{"compound": "wurtzite GaN", "space_group": "P63mc", "system": "Cd–P defect pair (Cd_Ga–P_N), charge 0, spin 1/2, about Cs symmetry, nucleus: Ga with 4 N at 1.92 to 1.96 Å, 5.04 Å from the atom with the most spin, mean of 2 alike", "method": "PBEsol on HSE06 geometries", "remark": "rough, as it's sensitive to the k-mesh; the isotropic part lacks core polarization", "Fermi contact term for ⁶⁹Ga [MHz]": -5.75, "axial hyperfine coupling constant b of ⁶⁹Ga (with A∥ = a + 2b) [MHz]": 2.35}
{"compound": "monoclinic Ga2O3", "system": "Ti–vacancy defect pair (Ti_Ga–Vac_Ga), charge +1, spin 1/2, on the Ga site with 4 O at a mean 1.84 Å and the Ga site with 4 O at a mean 1.84 Å, about C2 symmetry, nucleus: Ga with 6 O at 1.92 to 2.10 Å, 1.99 Å from the atom with the most spin, mean of 4 alike", "method": "DD-PBE0 on HSE06 geometries", "remark": "the ground state is unsure; may be spin-contaminated; the isotropic part lacks core polarization", "Fermi contact term for ⁶⁹Ga [MHz]": -80.9, "axial hyperfine coupling constant b of ⁶⁹Ga (with A∥ = a + 2b) [MHz]": -0.75}
{"compound": "zinc-blende GaAs", "space_group": "F-43m", "system": "Ga on As's site next to Ga on As's site, charge +1, spin 1/2, about Cs symmetry, nucleus: Ga with 5 Ga at 2.38 to 2.91 Å, part of the defect, 2.91 Å from the atom with the most spin", "method": "DD-PBE0 on HSE06 geometries", "remark": "the ground state is unsure; the isotropic part lacks core polarization", "Fermi contact term for ⁶⁹Ga [MHz]": 0.72, "axial hyperfine coupling constant b of ⁶⁹Ga (with A∥ = a + 2b) [MHz]": -2.47}